First-principles data

1. clean Cu(100) surface, reaction [C4H9S]* + Ru(EtCp)2 → EtCp* + [C4H9S]Ru(EtCp) (Ru(EtCp)2 = bis(ethylcyclopentadienyl)ruthenium) at a full inhibitor layer of butanethiol (bound by BuSH → C4H9S* + ½ H2; 5.9 per nm²), less one molecule per cell,, 1.01 nm² surface unit cell, gas-phase pressure of 10 Pa: transition-state theory on r2SCAN+rVV10 (remark: not checked against measurements; a higher saddle may lie on the way; an inhibitor lifts off the surface, over an unknown barrier; crowded by its periodic images; from a constrained structure, not a true saddle; includes a rearrangement of the surface; the reference layer relaxed to a lower form; the top may be a constrained point on the way into the layer; with estimated vibrations) log10(ν / s⁻¹) of the reaction out of the adsorbed state at 250 °C 13.7, log10 of the first-order rate constant for reaction of the adsorbed species, in s⁻¹, at 250 °C -18.5
2. bare TiN(100), reaction Ru(chd)(CO)3 → C9H7O3Ru* + H* (by C-H scission, on the surface's metal atoms; Ru(chd)(CO)3 = tricarbonyl(1,3-cyclohexadiene)ruthenium) at a full inhibitor layer of aniline (bound by aniline → C6H6N* + ½ H2; 4.5 per nm²), less one molecule per cell,, 1.78 nm² cell, gas at 10 Pa: transition-state theory on rev-vdW-DF2//r2SCAN+rVV10 (remark: not checked against measurements; from a constrained structure, not a true saddle; with estimated vibrations) log10 of the first-order rate constant for reaction of the adsorbed species, in s⁻¹, at 250 °C -10.6
3. amorphous SiO₂ surface with an OH density of 4.1 nm⁻², reaction Ir(MeCp)(chd) → Ir(MeCp)* + chd (Ir(MeCp)(chd) = (1,3-cyclohexadiene)(methylcyclopentadienyl)iridium), 1.45 nm² supercell: rev-vdW-DF2//r2SCAN+rVV10 (remark: r2SCAN+rVV10 missed its lab check on barriers; one patch of a glass that a learned potential made; the products lie above the transition state; the slab has a lower form) activation energy from the adsorbed state 2.03 eV, saddle-point energy relative to the isolated reactants 1.02 eV
4. amorphous HfO₂ surface with an OH density of 6.7 nm⁻², tris(cyclopentadienyl)lanthanum adsorbed on a full inhibitor layer of aniline (bound by aniline + OH* → C6H6N* + H2O; 4.2 per nm²), 1.19 nm² supercell: HSE06-D3(BJ)//r2SCAN+rVV10 (remark: not checked against measurements; one patch of a glass that a learned potential made) molecular adsorption energy (negative if bound) -0.93 eV
5. clean W(110) surface, reaction C6H5* + H2O → C6H6 + OH* at a full inhibitor layer of C6H6 (bound by C6H6 → C6H5* + ½ H2; 2.7 per nm²), 1.48 nm² surface unit cell, gas-phase pressure of 10 Pa: transition-state theory on r2SCAN+rVV10 (remark: this method missed its lab check on layers' densities and losses; includes a rearrangement of the surface) Arrhenius activation energy at 250 °C, relative to the adsorbed state 0.02 eV, log10(ν / s⁻¹) of the reaction out of the adsorbed state at 250 °C 12.8, log10 of the first-order rate constant for reaction of the adsorbed species, in s⁻¹, at 250 °C 12.6
6. clean Ru(101̄0) surface, reaction MoOCl4 → MoCl4* + O*, 0.92 nm² surface unit cell, gas-phase pressure of 10 Pa: transition-state theory on rev-vdW-DF2//r2SCAN+rVV10 (remark: this method missed its lab check on sticking probabilities; a bond of the adsorbed molecule is much longer than in the gas; a higher saddle may lie on the way; its electronic state is in doubt; r2SCAN+rVV10's magnetism here may be an artefact; with estimated vibrations) log10 of the first-order rate constant for reaction of the adsorbed species, in s⁻¹, at 250 °C 7.6